DFT results

According to MACE-MPA-0 (machine-learned potential), ZrTeS5 (space group Amm2) has a formation energy per atom of -0.4 eV/atom.

At the DFT-LDA level, Al3PAs2 (space group Imm2) shows a calculated band gap of 1.3 eV.